First-principles data

layered hexagonal phase of AlN containing magnesium at 16.7% and titanium at 16.7% of the cation sites, constrained to stay flat, on a wurtzite-phase (0001) template at -1% epitaxial strain, single quasirandom Al32Mg8Ti8N48 supercell by r²SCAN (remark: not checked against measurements) -> lattice constant a 3.157 Å, lattice constant c 4.473 Å